## otherwise clean Ge(001)-(2×1) surface, reaction NH* → N* + H* (decomposition of an adsorbed fragment; the group's H moves to a surface Ge atom that is two bonds from its site) bridging the two atoms of one dimer (Ge and Ge), 2.56 nm² cell
r²SCAN+rVV10 results
remark: a state with two lone dangling bonds may have a lower, spin-polarized form; other bonds change too; the surface rearranged as it relaxed
zero-point correction to the reaction energy: -0.09 eV